First-principles data

The reaction Si-O + H2 → Si-H + H-O of one molecule with one Si-O bond in a-SiO2 (normal density, bond-switching model) (at one 1.64 Å bond picked for a low transition state, with the attacked Si bonded to 4 O, and the leaving O to 2 Si at an angle of 129° to the bond, with the molecule beside it, before it reacts) was studied in r²SCAN+rVV10 (remark: the glass is a bond-switching model), where its interatomic distance from the attacked Si center to the leaving-group O equals 1.64 Å, its distance between the attacked Si and the attacking H of the molecule equals 3.64 Å, its distance between the molecule's attacking and transferred hydrogen atoms equals 0.75 Å and its separation between the departing oxygen and the hydrogen being transferred equals 3.97 Å.
The reaction Si-O + H2S → Si-SH + H-O of one molecule with one Si-O bond in porous OSG (SiCOH) with CH3/Si = 2/3 (Si27C18O45H54 cell) (at one 1.62 Å bond picked as typical, with the attacked Si bonded to 3 O and 1 C, and the leaving O to 2 Si at an angle of 141° to the bond, at the transition state) was studied in r²SCAN+rVV10 (remark: the glass is a bond-switching model), where its interatomic distance from the attacked Si center to the leaving-group O equals 1.91 Å, its d(Si–S) between the attacked atom and the S from the molecule equals 2.44 Å, its S(molecule)–H(transferred) distance equals 1.93 Å and its separation between the departing oxygen and the hydrogen being transferred equals 1.02 Å.
The reaction Si-O + NH3 → Si-NH2 + H-O of one molecule with one Si-O bond in amorphous TiSi2O6 (at one 1.61 Å bond picked as typical, with the attacked Si bonded to 4 O, and the leaving O to 2 Si at an angle of 134° to the bond, in the product) was studied in r²SCAN+rVV10 (remark: a learned potential made the glass; other bonds change too; the attacked bond doesn't fully break), where its interatomic distance from the attacked Si center to the leaving-group O equals 1.99 Å, its d(Si–N) between the attacked atom and the N from the molecule equals 1.81 Å, its N(molecule)–H(transferred) distance equals 2.63 Å and its separation between the departing oxygen and the hydrogen being transferred equals 0.98 Å.
Within r²SCAN+rVV10, the reaction Si-O + H2S → Si-SH + H-O of one molecule with one Si-O bond in methyl-terminated OSG (SiCOH) with Me/Si = 1.0 (Si22C22O33H66 cell) (at one 1.61 Å bond picked as typical, with the attacked Si bonded to 3 O and 1 C, and the leaving O to 2 Si at an angle of 149° to the bond, at the transition state) (remark: the glass is a bond-switching model; a higher saddle may lie on the way) is found to have an interatomic distance from the attacked Si center to the leaving-group O of 2.06 Å, a d(Si–S) between the attacked atom and the S from the molecule of 2.26 Å, a S(molecule)–H(transferred) distance of 2.34 Å and a separation between the departing oxygen and the hydrogen being transferred of 0.97 Å.
The reaction Si-O + HBr → Si-Br + H-O of one molecule with one Si-O bond in non-crystalline SiOₓ of composition x = 1.75 (Si40O70 cell) (at one 1.65 Å bond picked for a low transition state, with the attacked Si bonded to 3 O and 1 Si, and the leaving O to 2 Si at an angle of 135° to the bond, in the product) was studied in r²SCAN+rVV10 (remark: the glass is a bond-switching model), where its interatomic distance from the attacked Si center to the leaving-group O equals 3.09 Å, its d(Si–Br) between the attacked atom and the Br from the molecule equals 2.25 Å, its Br(molecule)–H(transferred) distance equals 3.26 Å and its separation between the departing oxygen and the hydrogen being transferred equals 0.97 Å.